Simulation summary

Formula	Space group	Theory	Result
monoclinic TlBiGeS3	P2_1/m	HSE06	theoretical minimum direct energy gap 1.52 eV; theoretical band gap including spin-orbit coupling 0.76 eV; theoretical min. direct gap (incl. SOC) 1.17 eV
RbNpGeO5	C2/c	HSE06	theoretical minimum direct energy gap 3.25 eV